Simulation summary

compound & symmetry & case & theory & result & experiment \\
\hline
KZn2Po2 & C2/m & - & r2SCAN meta-GGA & computed band gap 0.50 eV & - \\
Li2MgTiCu2Ga2 & P-4m2 & - & GGA-PBEsol & compression modulus 90 GPa & - \\
Ti4RuGe & P-3m1 & - & r2SCAN meta-GGA & mean atomic volume 15.5 Å³/atom & - \\
magnesium monosulfide (MgS) & P6_3/mmc & - & r2SCAN+rVV10 & ρ 2.23 g/cc; cohesive energy per atom 4.08 eV atom⁻¹ & MgS (Fm-3m): cohesive energy 185 kcal/mol (298 K); MgS (cubic, Fm-3m): density 2.68 g/cm³ (theoretical density) \\
Ni8Pt & P-3m1 & double counting: fixed, bands: pbesol, kelvin: 600 & PBEsol+DMFT at 600 K with a fixed double counting & magnetic-ion contribution to the states at the poorer edge of the DMFT gap (0 if there is no gap or a wide band sets it) 0.00 % & - \\
Ag3O & P-3m1 & - & r2SCAN meta-GGA & computed band gap 0.00 eV & - \\
Bi2VTe5 & P-1 & - & r2SCAN+rVV10 & ρ 7.06 g/cc; signed distance to the hull of all other phases (positive above) 57 meV atom⁻¹; cohesive energy per atom 3.13 eV atom⁻¹; DOS(EF) 0.12 per eV per atom & - \\
ScSb3S6 & Pnma & - & r2SCAN+rVV10 & ρ 4.23 g/cc; signed distance to the hull of all other phases (positive above) 12 meV atom⁻¹; cohesive energy per atom 3.89 eV atom⁻¹ & - \\